1. Y3Ni2Zn (P4/mmm), (101) surface, 12.9 Å film: r²SCAN density of states within about 0.2 eV of the Fermi level 0.678 states/eV per atom
2. Ga4AlP3As2 (R3m), (11-20) surface, 3.9 Å film: TM ionization energy 5.6 eV
3. BaCoSe₂O₈ (C2/m): r²SCAN largest spin moment on one atom 2.699 μB, median energy of the optical transitions 9.827 eV
4. Sc₃GaO(101̄0) slab (P6₃/mmc), 10.5 Å thick layer: GGA-PBEsol density of states within about 0.2 eV of the Fermi level 1.042 states/eV per atom
5. AgAsO₃(110) slab (C2/m), 16.3 Å thick layer: PBEsol+D3(BJ) electron affinity 5.5 eV
6. alpha-Sr₂VO₄(100) slab (I4/mmm), 3.8 Å thick layer: HSE12s largest spin moment on one atom 0.830 μB
7. La₂Rh₂Au (P4/mbm): SevenNet-l3i5 (machine-learned potential) volume 23 Å³ per atom
8. Ba₂ScHfO₆ (Fm3̄m), neutral Sc interstitial (Scᵢ), supercell of 30 atoms: r²SCAN largest shift of a host atom 0.861 Å